a-InGaZnO4, O atom (bonded to 2 In and 2 Zn; 2.82 Å from the defect) at an O vacancy (charge 0; the missing O was bonded to 1 In, 1 Ga and 2 Zn; nearest metals In at 1.7 Å, Zn at 1.9 Å, Zn at 2.1 Å, Ga at 2.6 Å and In at 3.3 Å)
functional: r2SCAN
remark: not checked against measurements; a learned potential made the glass; with the core hole its sign may differ
O 1s binding energy shift without final-state effects, relative to the O average in the defect-free film: 0.25 eV
change in the atom's initial-state O 1s binding energy on introducing the defect: 0.22 eV